Simulation summary

crystal, symmetry, theory, result
CdInGaTe4, I-4, r²SCAN+rVV10, theoretical E_P at the smallest direct gap 7.53 eV; theoretical offset of the absorption edge above E_g 0.07 eV
MgInGaTe4, I-4, hybrid DFT (HSE06), theoretical energy gap 1.46 eV
WGaAl4, P6_322, DFT (r2SCAN), theoretical energy gap 0.00 eV
K4BaP2, R3m, "PBEsol, at 300 K with vibrations", V(300 K) from PBEsol including phonons 33.91 Å^3/atom
Pd2Al, Pnma, DFT (r2SCAN), "solar absorption efficiency of a flat surface 35 %; plasmonic quality factor −ε_1/ε_2 at 633 nm 0.55; reflectance R at λ = 633 nm 64 %; light transmittance τ_v of a layer of thickness 10 nm under daylight illumination 30 %; polarised reflectance contrast ΔR at 633 nm 7 points; principal plasma energy ratio ħω_p,mid/ħω_p,max 0.89"
Nb4C2PF2, R3m, r²SCAN+rVV10, cell volume per atom 12.9 Å^3/atom
BaSrTiSnO6, F-43m, the Bethe-Salpeter equation (on r²SCAN's bands), "S_1 exciton binding energy (BSE) 0.999 eV; splitting between the lowest singlet and the lowest bright exciton 542 meV; total oscillator strength density of the lowest-lying bright exciton 3.06 per nm³; oscillator strength f of the lowest-energy bright exciton, maximized over light polarization 3.1 per nm³; E(S_1) − E(T_1) 158.0 meV"
MgNiIn2, Cmcm, DFT (r2SCAN), solar absorption efficiency of a flat surface 35 %; plasmonic quality factor −ε_1/ε_2 at 633 nm 0.00; reflectance R at λ = 633 nm 54 %; light transmittance τ_v of a layer of thickness 10 nm under daylight illumination 16 %; polarised reflectance contrast ΔR at 633 nm 12 points; imaginary part of the interband dielectric function averaged over 800–2500 nm 32.3